1. gas-phase dissociative electron attachment e⁻ + Ge(SMe)4 → Ge(SMe)3⁻ + SMe: B2GP-PLYP-D3(BJ)//ωB97X-D3(BJ) (remark: not checked against measurements) thermochemical threshold at 0 K 0.53 eV